Calculations on Rh substituting for Ti in TiO2-II (space group Pbcn) (1 in 8) with HSE06 yield a cell parameter a of 4.517 angstrom, a b lattice parameter of 5.481 angstrom, a cell parameter along the c axis of 4.917 angstrom, a mean dopant-site bond length (CN = 6) of 1.972 angstrom and a per-atom volume change ΔV/V_0 of 0.341 %. With r²SCAN, we obtain for Mg substituting for Al in Nb2AlC MAX phase (space group P63/mmc) (12.5% Mg) a cell parameter a of 3.106 angstrom, a cell parameter along the c axis of 14.06 angstrom, a mean dopant-site bond length (CN = 12) of 3.018 angstrom and a per-atom volume change ΔV/V_0 of 0.998 %. Calculations on Ag on the Pt site (site 1 of 2) in Pt3Fe (space group P4/mmm, #123) (1 in 24) with r²SCAN yield a cell parameter a of 3.908 angstrom, a cell parameter along the c axis of 3.852 angstrom, a mean dopant-site bond length (CN = 12) of 2.769 angstrom and a per-atom volume change ΔV/V_0 of 0.385 %. With r²SCAN, we obtain for ordered K0.5Na0.5PbBr3 (space group R3, #146) a cell parameter a of 7.790 angstrom and a cell parameter along the c axis of 20.60 angstrom. Calculations on ZnLiRbO2 (space group I-4m2, #119) with r²SCAN yield a cell parameter a of 3.488 angstrom and a cell parameter along the c axis of 11.50 angstrom. Calculations on In substituting for Si (site 2 of 2) in MgBeSi2As4 (space group I-4) (1 in 10) with r²SCAN yield a cell parameter a of 5.612 angstrom, a cell parameter along the c axis of 10.90 angstrom, a mean dopant-site bond length (CN = 4) of 2.621 angstrom and a per-atom volume change ΔV/V_0 of 1.473 %. With r²SCAN, we obtain for Sr on the Ba site in Cu2BaS2 (space group I4/mmm, #139) (1 in 5) a cell parameter a of 3.867 angstrom, a cell parameter along the c axis of 12.62 angstrom, a mean dopant-site bond length (CN = 8) of 3.221 angstrom and a per-atom volume change ΔV/V_0 of -1.205 %. Calculations on Al on the Cd site in CdCu2O4 (space group I41/a, #88) (1 in 4) with r²SCAN yield a cell parameter a of 5.490 angstrom, a cell parameter along the c axis of 9.512 angstrom, a mean dopant-site bond length (CN = 8) of 2.202 angstrom and a per-atom volume change ΔV/V_0 of -3.945 %. Calculations on OsPuB2 (space group Pnma, #62) with PBEsol yield a cell parameter a of 5.655 angstrom, a b lattice parameter of 5.320 angstrom and a cell parameter along the c axis of 6.393 angstrom. Calculations on Ga on the Ge site (next to 3 Ir and 6 Mg) in IrMgGe (space group P-62m, #189) (1 in 9) with r²SCAN yield a cell parameter a of 6.613 angstrom, a cell parameter along the c axis of 3.773 angstrom, a mean dopant-site bond length (CN = 9) of 2.668 angstrom and a per-atom volume change ΔV/V_0 of -0.084 %. With r²SCAN, we obtain for Al on the In site in ordered In0.5Ga0.5P0.25As0.75 (space group Amm2, #38) (1 in 8) a cell parameter a of 4.090 angstrom, a b lattice parameter of 8.210 angstrom, a cell parameter along the c axis of 11.67 angstrom, a mean dopant-site bond length (CN = 4) of 2.450 angstrom and a per-atom volume change ΔV/V_0 of -1.417 %. Calculations on Zn on the Pt site in PtFe4 (space group I4/m, #87) (1 in 5) with r²SCAN yield a cell parameter a of 6.540 angstrom, a cell parameter along the c axis of 2.933 angstrom, a mean dopant-site bond length (CN = 14) of 2.703 angstrom and a per-atom volume change ΔV/V_0 of -0.737 %.